At the PBE0-D3(BJ) level, gaseous Bi(NEt2)3 shows a shortest centre–ligand Bi–N bond length of 2.141 Å, a longest Bi–N coordination distance at the Bi center of 2.153 Å, a partial charge on the central Bi from IAO population analysis of 1.07 e and a Q_Bader of the central Bi of 1.46 e.